Simulation summary

Task: estimate the rev-vdW-DF2 result for the Cu(111)-mediated cleavage BH₂N(C(CH₃)(NCH(CH₃)₂))(CH(CH₃)₂)_ads → iPr-amd_ads + BH₂_ads (iPr-amd: N,N'-diisopropylacetamidinate) (remark: not checked against measurements).
Answer: energy change of the surface reaction, each species adsorbed on its own 1.10 eV

Task: estimate the ωB97M-V//ωB97X-D3(BJ) result for the gas-phase dissociation Mo(iPrCp)2H⁻ → Mo(iPrCp)H + iPrCp⁻ (remark: not checked against measurements; a ground state's spin is unsure).
Answer: dissociation energy at 0 K 3.99 eV

Q: What does r2SCAN+rVV10 give for germanium-doped wurtzite Al₀.₆₇Sc₀.₃₃N (12.5% of the cation sites) with 4.17% compensating cation vacancies (cell and ions relaxed to zero stress, single Al₂₄Sc₁₆Ge₆N₄₈ SQS cell)?
A: The static dielectric constant perpendicular to c at fixed strain is 9.92 and the ε_33^S (static) is 13.16.

Task: estimate the r2SCAN ΔSCF result for an O atom (of a hydroxyl; neighbours Zn at 2.03 Å (which has 4 O), Zn at 2.11 Å (5 O), In at 2.28 Å (5 O); H at 1.002 Å; 1.0 Å from the defect) at interstitial H (charge +1; as a hydroxyl; nearest metals Zn at 2.4 Å, Zn at 2.5 Å, Zn at 2.7 Å, Ga at 2.9 Å and In at 2.9 Å) in amorphous 1:3:6 indium-gallium-zinc oxide (remark: a learned potential made the glass; without the cell's charged background, about 0.2 eV higher per unit of positive charge).
Answer: oxygen 1s core-level binding energy minus its mean value in the film without defects 1.37 eV

Q: What does HSE06 ΔSCF on r2SCAN+rVV10 geometries give for a C atom (in C2H5O; bonded to 2 H, O and C) of reacted EtOH (split into C2H5O (on Al) and H (on N)) on bare AlN(10-10) (coverage 1.08 per nm²) (remark: not checked against measurements; other products may be lower)?
A: The core-level C 1s binding-energy shift (relative to C bonded to 2 H, O and C in gaseous EtOH) is -1.50 eV.

Task: estimate the HSE06 on r2SCAN geometries result for a Ga atom (bonded to 4 O; 3.14 Å from the defect) at interstitial H (charge -1; as H on metal; nearest metals Ga at 1.6 Å, Zn at 1.7 Å, Ga at 3.1 Å, Ga at 3.1 Å and Ga at 3.1 Å) in amorphous InGaZnO4 of low density (5.53 g/cm³) (remark: such values missed their lab check; a learned potential made the glass; usually not the lowest form at this charge; the sign means little, as η is near 1).
Answer: ⁷¹Ga NMR quadrupolar coupling parameter C_Q -16.4 MHz

Q: What does rev-vdW-DF2 give for the step in which adsorbed TiF₄ and adsorbed AlCl₂ react to give adsorbed AlCl₂F and adsorbed TiF₃ on Al-terminated Al₃Ti(110) (remark: this method puts whole depositions too far uphill)?
A: The energy change of the surface reaction, each species adsorbed on its own is 0.41 eV.

Q: What does PBE0-D3(BJ)//ωB97X-D3(BJ) give for the gas-phase dissociative ionization e⁻ + GaMe(Me-amd) → GaMe + Me-amd⁺ (rearranged) + 2 e⁻ (Me-amd: N,N'-dimethylacetamidinato) (remark: not checked against measurements)?
A: The thermochemical onset at 0 K is 10.47 eV.

Task: estimate the harmonic transition-state theory on rev-vdW-DF2 result for the surface reaction NH₃_ads → NH₂_ads + H_ads on Mo(110) with 7.1 × 10¹⁴ cm⁻² of preadsorbed CO (1.12 nm² of surface per periodic cell) (remark: this method missed its lab check on clean surfaces' barriers; the layer rearranges into a higher form than its reference, and a lower one may exist).
Answer: log10 k_f(200 °C) in s⁻¹ 2.8, log10 k_f(300 °C) in s⁻¹ 4.5, log10 k_f(400 °C) in s⁻¹ 5.7 and log10 of the reverse rate constant in s⁻¹ at 300 °C, per site at unit coverages 1.1

Q: What does r2SCAN+rVV10 give for a freestanding Hf₀.₅Zr₀.₅O₂ membrane with (010) faces and 2 cation layers, derived from the polar oIII polymorph (Pca2_1) (polarized along c, alternating planes of hafnium and zirconium, 2 oxygen per 27 Å² of each face exchanged for 2 fluorine apiece) (remark: not checked against measurements; it may have no barrier to the lower form; only metastable)?
A: The mean effective coordination number CN_eff for cation plane 1 from the top surface and its counterpart from the bottom surface is 6.3.

Q: What does scalar-relativistic r2SCAN give for an isolated pair of neutral As and Kr atoms (lowest electronic state found, positive if the Kr end is positive)?
A: The dipole moment at R = 0.3 Å is 1.72 D, the dipole moment at R = 0.35 Å is 1.68 D, the dipole moment at R = 0.4 Å is -0.60 D, the dipole moment at R = 0.45 Å is 1.30 D, the dipole moment at R = 0.5 Å is 1.37 D and the dipole moment at R = 0.6 Å is 2.22 D.

Q: What does r2SCAN+rVV10 give for GaN (wurtzite), Sc content 41.7% of cation sites (zero stress, single Ga₂₈Sc₂₀N₄₈ SQS, homogeneous polarization switching via the nonpolar h-BN-like phase) (remark: this method missed its lab check; real films switch at far lower fields)?
A: The homogeneous-switching coercive field from the path's steepest slope, forward is 13.3 MV/cm and the intrinsic switching field from the maximum slope of the energy path, backward is 13.4 MV/cm.